Within HSE06, α-BaSn(PO4)2 is found to have an E_form of -2.48 eV/atom.

Within HSE06, Ba2RuO3 (space group No. 71) is found to have a computed smallest direct band-gap energy Eg,dir of 1.64 eV.

Within r²SCAN+rVV10, B33 HfPt (space group Cmcm) is found to have a ρ_calc of 16.81 g/cm^3, a formation energy with respect to competing phases of -133 meV/atom, a cohesive energy of the solid of 7.61 eV/atom and a total DOS at the Fermi energy of 0.39 per eV per atom.

Within the study of adsorption in HSE06+D4 (starting from r²SCAN+rVV10's structures), the CaSb2Te4 (0001) surface (space group No. 166) is found to have a ΔE_ads(CO) at the HSE06-D4 level of -0.10 eV.

Pb4SnTe5 (space group No. 166) was studied in HSE06, where its computed smallest direct band-gap energy Eg,dir equals 0.92 eV and its computed fundamental gap including spin–orbit effects equals 0.12 eV. In the lab, Pb0.8Sn0.2Te (alloy, Fm-3m) shows a band gap of 0.21 eV (300 K, p-type, near-surface region, from extrapolation of capacitance curve, electrolyte capacitance-voltage) and a band gap of 0.21 eV (300 K, p-type, electrolyte contact, near-surface region, capacitance-voltage extrapolation).

Within r2SCAN, the (100) surface of MgAl2Te4 (space group I-4) is found to have a surface energy γ of 0.45 J/m^2.

the Lu2Ni2Pb (010) surface (space group No. 65) was studied in RPA, on RPBE's structures, where its CO adsorption energy E_ads calculated within the random-phase approximation (RPA) equals -1.43 eV.

WSe7F48 (space group No. 148) was studied in HSE06+D3, where its magnetic moment per atom equals 0.00 μ_B/atom.

Within HSE06+D3, LuW7S16 (space group No. 160) is found to have a ρ_calc of 7.89 g/cm^3 and a formation energy with respect to competing phases of 182 meV/atom.

Within r2SCAN, Bi2MgMnO6 (space group No. 146) is found to have a ρ_calc of 8.26 g/cm^3, a formation energy with respect to competing phases of 9 meV/atom and a cohesive energy of the solid of 4.52 eV/atom.

YSb15Br48 (space group No. 8) was studied in HSE06+D3, where its computed Eg equals 3.52 eV.

Within r²SCANh, Zn15Ge17O48 (space group No. 146) (nonmagnetic calculation) is found to have an E_form of -1.74 eV/atom.

Within r²SCAN+rVV10, the MAX-phase Ti2GaN (10-12) surface is found to have a surface energy γ of 2.41 J/m^2.

The (011) surface of Cs3AcF6 (space group P21/c) was studied in r2SCAN, where its surface energy γ equals 0.23 J/m^2.

Within r2SCAN, Pd5S2 (space group No. 15) is found to have a magnetic moment per atom of 0.00 μ_B/atom.

Within HSE06, NaLaMgWO6 (space group No. 12) is found to have a magnetic moment per atom of 0.00 μ_B/atom.